Relaxed structures from a DFT study of interstitial N at the coincidence interface of tetragonal WSi2(110) with N-terminated TiN(111)

They can include metastable forms and reference structures, such as a clean host or a free molecule. Learned potentials proposed many of the starting structures, and made any amorphous part.

A periodic cell (N37Si52Ti27W26), relaxed in r2SCAN with the first 30 atoms held:
142
Lattice="9.0291 0 0 4.4596 7.8509 0 0.211 0.8546 23.8092" pbc="T T T"
Ti 1.488 0.871 19.346
Ti 7.527 0.857 19.289
Ti 6.018 3.502 19.304
Ti 9.008 3.496 19.255
Ti 4.458 6.132 19.273
Ti 7.488 6.1 19.286
Ti 10.525 6.139 19.298
Ti 4.536 0.872 19.383
Ti 3.003 3.52 19.427
N 1.38 2.684 20.333
N 7.472 7.735 20.333
N 4.603 2.68 20.39
N 3.004 5.223 20.354
N 8.992 5.24 20.44
N 4.514 7.879 20.362
N 10.48 7.886 20.368
N 7.53 2.649 20.507
N 6.009 5.255 20.503
W 7.517 4.397 21.996
Si 5.136 3.008 22.128
Si 9.947 2.996 22.067
Si 9.708 5.662 22.109
Si 7.502 7.181 22.072
Si 7.518 1.8 22.158
Si 5.261 5.669 22.156
W 2.986 4.462 22.406
W 5.163 8.274 22.364
W 9.798 8.267 22.392
Si 12.005 7.001 22.517
Si 2.984 1.752 22.559
Si 8.388 4.154 0.603
Si 6.181 0.257 0.748
W 8.426 1.558 0.731
Si 1.638 2.883 0.744
Si 6.192 2.874 0.665
W 6.151 5.467 0.729
Si 8.41 6.764 0.738
Si 1.655 0.235 0.814
W 3.936 1.562 0.803
Si 3.911 4.161 0.752
W 10.65 5.473 0.808
Si 3.897 6.794 0.787
Si 2.818 0.901 3.024
Si 7.33 0.905 2.991
Si 5.053 2.203 3.022
Si 9.547 2.2 3.001
W 2.784 3.503 3.028
W 7.297 3.51 3.005
Si 5.049 4.821 2.988
Si 9.544 4.815 3.009
Si 7.271 6.111 2.994
Si 11.773 6.112 3.017
W 5.012 7.431 3.028
W 9.525 7.44 3.028
Si 1.675 0.229 5.28
Si 6.19 0.228 5.278
W 3.935 1.545 5.289
W 8.447 1.537 5.279
Si 1.669 2.853 5.282
Si 6.193 2.854 5.27
Si 3.901 4.147 5.28
Si 8.418 4.147 5.277
W 6.161 5.466 5.275
W 10.673 5.459 5.283
Si 3.899 6.777 5.276
Si 8.425 6.778 5.27
Si 2.838 0.9 7.535
W 7.322 3.48 7.532
Si 5.046 4.803 7.528
Si 7.309 6.113 7.505
Si 11.771 6.084 7.529
W 5.008 7.433 7.539
Si 7.33 0.882 7.559
Si 5.068 2.184 7.574
Si 9.573 2.193 7.57
W 2.783 3.497 7.567
Si 9.554 4.8 7.599
W 9.539 7.416 7.551
W 6.145 5.487 9.637
Si 3.795 6.75 9.735
Si 6.23 8.113 9.677
W 3.972 1.519 9.826
W 8.484 1.546 9.79
Si 6.23 2.834 9.841
Si 3.961 4.103 9.806
Si 8.315 4.23 9.838
Si 10.657 8.089 9.821
W 10.626 5.471 9.879
Si 8.389 6.777 9.86
Si 1.722 2.822 9.963
N 4.839 6.535 11.198
Si 4.503 8.152 11.749
Si 5.222 4.964 11.849
W 9.189 3.456 12.099
W 3.01 3.63 12.116
Si 4.345 0.891 12.28
Si 10.421 6.134 12.26
N 10.238 7.785 12.994
N 4.471 2.458 13.228
N 7.63 2.696 13.236
N 9.106 5.257 13.176
N 11.824 5.413 13.226
N 1.523 2.581 13.261
N 7.558 7.942 13.301
N 5.98 5.253 13.353
N 4.464 7.933 13.407
Ti 6.178 1.909 14.289
Ti 7.527 4.422 14.292
Ti 4.434 4.341 14.395
Ti 6.073 7.048 14.356
Ti 2.936 1.796 14.463
Ti 9.081 1.808 14.453
Ti 10.542 4.356 14.501
Ti 8.935 6.988 14.502
Ti 12.04 6.974 14.459
N 7.506 0.909 15.594
N 6.014 3.505 15.581
N 4.462 6.13 15.606
N 7.473 6.125 15.617
N 1.518 0.873 15.669
N 4.519 0.883 15.652
N 3.023 3.517 15.678
N 9.004 3.54 15.665
N 10.507 6.148 15.667
Ti 7.508 2.626 16.835
Ti 6.005 5.255 16.791
Ti 8.979 5.279 16.83
Ti 1.542 2.634 16.881
Ti 4.49 2.614 16.864
Ti 2.955 5.242 16.867
Ti 4.452 7.901 16.853
Ti 7.469 7.859 16.88
Ti 10.502 7.888 16.87
N 5.975 6.978 18.046
N 3.018 1.766 18.108
N 6.024 1.772 18.067
N 9.02 1.768 18.06
N 4.506 4.372 18.059
N 7.482 4.382 18.054
N 10.513 4.379 18.073
N 8.988 6.993 18.066
N 12.001 6.997 18.088

A slab (N37Si52Ti27W26), relaxed in r2SCAN with the first 30 atoms held:
142
Lattice="9.0291 0 0 4.4596 7.8509 0 0 0 35.81" pbc="T T F"
Ti 9.008 3.496 12.332
Ti 1.488 0.871 12.423
Ti 7.527 0.857 12.367
Ti 6.018 3.502 12.382
Ti 4.458 6.132 12.35
Ti 7.488 6.1 12.364
Ti 10.525 6.139 12.375
Ti 4.536 0.872 12.461
Ti 3.003 3.52 12.505
N 0.054 0.028 13.44
N 6.02 0.035 13.446
N 10.409 2.684 13.41
N 3.004 5.223 13.431
N 7.472 7.735 13.411
N 4.603 2.68 13.467
N 8.992 5.24 13.517
N 7.53 2.649 13.585
N 6.009 5.255 13.58
Si 9.947 2.996 15.145
W 7.517 4.397 15.073
Si 7.518 1.8 15.235
Si 5.136 3.008 15.206
Si 5.261 5.669 15.233
Si 9.708 5.662 15.187
Si 7.502 7.181 15.15
W 0.703 0.423 15.442
W 5.338 0.416 15.47
W 2.986 4.462 15.484
Si 2.984 1.752 15.637
Si 12.005 7.001 15.594
N 0.004 0.006 6.504
N 3.015 0.007 6.503
N 6.024 0.007 6.506
N 1.492 2.623 6.503
N 4.501 2.624 6.509
N 7.509 2.622 6.502
N 2.978 5.239 6.507
N 5.986 5.24 6.502
N 8.997 5.24 6.499
Ti 6.004 1.746 7.249
Ti 9.017 1.747 7.241
Ti 4.481 4.364 7.25
Ti 7.492 4.364 7.228
Ti 10.502 4.364 7.242
Ti 5.968 6.983 7.241
Ti 8.979 6.983 7.241
Ti 11.988 6.981 7.25
Ti 2.996 1.747 7.25
N 1.523 0.889 8.785
N 4.514 0.888 8.792
N 7.529 0.887 8.778
N 2.999 3.492 8.793
N 6.004 3.5 8.792
N 9.022 3.5 8.787
N 4.487 6.113 8.779
N 7.495 6.121 8.787
N 10.5 6.115 8.782
Ti 0.012 0.014 9.908
Ti 3.028 0.015 9.899
Ti 6.038 0.016 9.918
Ti 1.509 2.629 9.9
Ti 4.508 2.627 9.926
Ti 7.519 2.621 9.881
Ti 2.988 5.245 9.92
Ti 5.99 5.25 9.88
Ti 9.018 5.254 9.875
N 6.025 1.76 11.137
N 9.027 1.759 11.118
N 4.503 4.373 11.138
N 7.501 4.371 11.124
N 10.514 4.376 11.126
N 5.984 6.986 11.118
N 8.995 6.986 11.127
N 3.016 1.759 11.155
N 12.002 6.991 11.154
Si 8.593 5.02 17.494
Si 6.386 1.123 17.64
W 8.63 2.424 17.618
Si 6.395 3.741 17.562
Si 10.87 3.749 17.636
Si 4.115 5.027 17.645
W 6.354 6.334 17.619
Si 8.614 7.628 17.632
Si 1.86 1.101 17.709
W 4.14 2.427 17.691
W 10.855 6.339 17.7
Si 13.128 7.66 17.679
W 0.75 0.456 19.921
W 5.262 0.462 19.922
Si 3.014 1.774 19.922
Si 7.527 1.779 19.885
Si 5.25 3.076 19.92
Si 9.746 3.073 19.897
W 2.982 4.377 19.918
W 7.496 4.383 19.899
Si 5.245 5.696 19.884
Si 9.741 5.69 19.906
Si 7.471 6.987 19.89
Si 11.974 6.988 19.916
Si 1.866 1.111 22.184
Si 6.385 1.113 22.175
W 4.123 2.431 22.189
W 8.639 2.417 22.174
Si 6.386 3.735 22.169
Si 10.889 3.732 22.18
Si 4.097 5.031 22.171
Si 8.612 5.031 22.182
W 10.871 6.342 22.18
W 6.351 6.35 22.164
Si 8.614 7.662 22.177
Si 13.122 7.662 22.19
W 5.265 0.454 24.426
W 7.52 4.365 24.42
Si 5.245 5.679 24.415
Si 7.482 7.006 24.407
Si 11.981 7.005 24.439
W 0.746 0.459 24.46
Si 3.002 1.759 24.455
Si 7.506 1.771 24.484
Si 5.249 3.063 24.48
Si 9.761 3.064 24.453
W 2.968 4.385 24.462
Si 9.756 5.696 24.484
Si 4.116 5.084 26.646
W 6.341 6.326 26.556
W 4.148 2.421 26.687
W 8.618 2.5 26.669
Si 8.527 5.198 26.654
Si 8.594 7.709 26.699
Si 10.964 3.584 26.755
Si 6.351 3.78 26.785
W 10.849 6.378 26.753
Si 13.033 7.764 26.753
Si 1.825 1.044 26.922
Si 6.36 1.112 26.853
N 5.296 7.711 28.05
W 9.627 4.421 28.624
W 3.216 4.416 28.808
Si 5.224 6.009 28.763
Si 7.531 3.035 28.872
Si 5.2 2.858 28.971
Si 10.966 6.473 29.249

A slab (N37Si52Ti27W26), relaxed in r2SCAN with the first 30 atoms held:
142
Lattice="9.0291 0 0 4.4596 7.8509 0 0 0 35.81" pbc="T T F"
Ti 9.008 3.496 12.332
Ti 1.488 0.871 12.423
Ti 7.527 0.857 12.367
Ti 6.018 3.502 12.382
Ti 4.458 6.132 12.35
Ti 7.488 6.1 12.364
Ti 10.525 6.139 12.375
Ti 4.536 0.872 12.461
Ti 3.003 3.52 12.505
N 0.054 0.028 13.44
N 6.02 0.035 13.446
N 10.409 2.684 13.41
N 3.004 5.223 13.431
N 7.472 7.735 13.411
N 4.603 2.68 13.467
N 8.992 5.24 13.517
N 7.53 2.649 13.585
N 6.009 5.255 13.58
Si 9.947 2.996 15.145
W 7.517 4.397 15.073
Si 7.518 1.8 15.235
Si 5.136 3.008 15.206
Si 5.261 5.669 15.233
Si 9.708 5.662 15.187
Si 7.502 7.181 15.15
W 0.703 0.423 15.442
W 5.338 0.416 15.47
W 2.986 4.462 15.484
Si 2.984 1.752 15.637
Si 12.005 7.001 15.594
N 0.004 0.006 6.504
N 3.015 0.007 6.503
N 6.024 0.007 6.507
N 1.492 2.623 6.503
N 4.501 2.624 6.509
N 7.509 2.622 6.502
N 2.978 5.239 6.507
N 5.986 5.24 6.502
N 8.998 5.241 6.5
Ti 6.004 1.746 7.249
Ti 9.017 1.747 7.241
Ti 4.481 4.364 7.25
Ti 7.492 4.364 7.228
Ti 10.502 4.364 7.243
Ti 5.969 6.983 7.241
Ti 8.979 6.983 7.241
Ti 11.988 6.981 7.25
Ti 2.996 1.747 7.251
N 1.523 0.889 8.784
N 4.514 0.888 8.792
N 7.529 0.887 8.778
N 2.999 3.492 8.793
N 6.004 3.5 8.792
N 9.022 3.5 8.787
N 4.487 6.113 8.779
N 7.495 6.121 8.787
N 10.5 6.115 8.782
Ti 0.012 0.014 9.908
Ti 3.028 0.015 9.899
Ti 6.038 0.016 9.918
Ti 1.509 2.629 9.9
Ti 4.508 2.627 9.926
Ti 7.52 2.622 9.881
Ti 2.988 5.245 9.92
Ti 5.99 5.25 9.879
Ti 9.018 5.254 9.875
N 6.025 1.76 11.137
N 9.027 1.759 11.118
N 4.503 4.373 11.137
N 7.501 4.371 11.123
N 10.514 4.376 11.126
N 5.984 6.986 11.118
N 8.995 6.986 11.127
N 3.016 1.759 11.155
N 12.002 6.991 11.154
Si 8.594 5.016 17.495
Si 6.387 1.119 17.642
W 8.63 2.42 17.62
Si 6.397 3.737 17.56
Si 10.871 3.746 17.636
Si 4.117 5.024 17.646
W 6.356 6.331 17.621
Si 8.616 7.625 17.633
Si 1.861 1.097 17.708
W 4.141 2.424 17.692
W 10.857 6.335 17.7
Si 13.13 7.657 17.679
W 0.752 0.451 19.923
W 5.266 0.456 19.927
Si 3.017 1.768 19.914
Si 7.53 1.773 19.891
Si 5.255 3.071 19.918
Si 9.748 3.068 19.898
W 2.984 4.371 19.925
W 7.5 4.377 19.898
Si 5.25 5.691 19.886
Si 9.744 5.684 19.907
Si 7.473 6.981 19.897
Si 11.975 6.983 19.911
Si 1.87 1.101 22.173
Si 6.39 1.101 22.187
W 4.131 2.418 22.18
W 8.637 2.416 22.186
Si 6.391 3.73 22.166
Si 10.893 3.725 22.186
Si 4.105 5.029 22.17
Si 8.617 5.025 22.175
W 6.361 6.337 22.174
W 10.87 6.336 22.183
Si 13.119 7.646 22.185
Si 8.617 7.652 22.185
W 0.744 0.446 24.425
Si 2.995 1.739 24.416
Si 5.26 3.067 24.42
W 2.991 4.359 24.438
Si 7.479 6.991 24.43
W 5.274 0.443 24.46
Si 7.521 1.758 24.492
Si 9.759 3.061 24.476
W 7.505 4.374 24.459
Si 5.227 5.677 24.465
Si 9.761 5.683 24.462
Si 11.994 6.995 24.465
W 4.138 2.375 26.602
W 6.321 6.361 26.624
Si 1.82 1.064 26.715
W 8.658 2.458 26.713
Si 11.002 3.582 26.68
Si 6.341 3.685 26.694
Si 8.548 5.152 26.694
W 10.866 6.322 26.651
Si 4.081 5.112 26.823
Si 8.503 7.706 26.782
Si 13.136 7.696 26.759
Si 6.461 1.04 26.888
Si 7.787 3.781 28.749
W 10.128 4.527 28.716
Si 5.809 5.133 28.771
Si 9.619 6.96 28.783
Si 5.069 1.441 28.869
W 3.8 3.606 28.864
N 2.305 3.903 29.968
